First-principles data

Formula & Method & Remark & D-band centre of top-layer Ta relative to the Fermi level [eV] \\
\hline
Ta(110) with Sn in a quarter of its top layer & r2SCAN+rVV10 & the added element's arrangement is assumed & 1.08 \\